crystal & space group & case & method & result \\
\hline
Mg$_{3}$PBr$_{3}$ & Pm$\bar{3}$m & - & r2SCAN & volume 22.8 A^3/atom \\
L10 PdAg & P4/mmm & 1 + 1 superlattice & r2SCAN & ρ × λ parallel to the c axis 12.61 10⁻¹⁶ Ω m² \\